Simulation summary

r²SCAN gives Ni3Mg2Sb (space group #166) an optical dielectric constant (real part, 633 nm) of -6.9 and an imaginary relative permittivity (2nk) at 633 nm of 14.

r²SCAN predicts that Sc2ZrNi4Ge2Si2 (space group Immm) has an optical dielectric constant (real part, 633 nm) of 6.3 and an imaginary relative permittivity (2nk) at 633 nm of 18.

r²SCAN predicts that RaAg6Se4 (space group I4/mmm) has an optical dielectric constant (real part, 633 nm) of 10 and an imaginary relative permittivity (2nk) at 633 nm of 5.7.

r²SCAN+rVV10 predicts that AgGe4Te5 (space group I4/mmm) has an optical dielectric constant (real part, 633 nm) of -26 and an imaginary relative permittivity (2nk) at 633 nm of 42.

r²SCAN predicts that Sn3CuZr5 (space group #193) has an optical dielectric constant (real part, 633 nm) of 6.9 and an imaginary relative permittivity (2nk) at 633 nm of 16.

r²SCAN predicts that Zn7Ag5 (space group #12) has an optical dielectric constant (real part, 633 nm) of -15 and an imaginary relative permittivity (2nk) at 633 nm of 15.

r²SCAN gives Zn3Cu2Ca (space group #191) an optical dielectric constant (real part, 633 nm) of -15 and an imaginary relative permittivity (2nk) at 633 nm of 7.8.

r²SCAN gives Ru2NiNb (space group #123) an optical dielectric constant (real part, 633 nm) of 0.97 and an imaginary relative permittivity (2nk) at 633 nm of 47.

r²SCAN gives Ba2LaMg (space group P4mm) an optical dielectric constant (real part, 633 nm) of -5.1 and an imaginary relative permittivity (2nk) at 633 nm of 12.

r²SCAN predicts that ZnCuLa2O6 (space group #148) has an optical dielectric constant (real part, 633 nm) of -0.69 and an imaginary relative permittivity (2nk) at 633 nm of 6.7.

r²SCAN predicts that YScIr2 (space group Cmmm) has an optical dielectric constant (real part, 633 nm) of -9.1 and an imaginary relative permittivity (2nk) at 633 nm of 9.9.

r²SCAN predicts that ZnRh4Sr2Ge3 (space group #115) has an optical dielectric constant (real part, 633 nm) of -4.0 and an imaginary relative permittivity (2nk) at 633 nm of 17.

r²SCAN predicts that SnPt2Pd4 (space group #12) has an optical dielectric constant (real part, 633 nm) of -12 and an imaginary relative permittivity (2nk) at 633 nm of 21.

r²SCAN gives Sn8IrCa4 (space group #25) an optical dielectric constant (real part, 633 nm) of -12 and an imaginary relative permittivity (2nk) at 633 nm of 15.

r²SCAN predicts that Mg5Au2Sn2 (space group Cmce) has an optical dielectric constant (real part, 633 nm) of -25 and an imaginary relative permittivity (2nk) at 633 nm of 26.

r²SCAN+rVV10 predicts that Bi3Pd2Sr (space group #12) has an optical dielectric constant (real part, 633 nm) of -7.3 and an imaginary relative permittivity (2nk) at 633 nm of 19.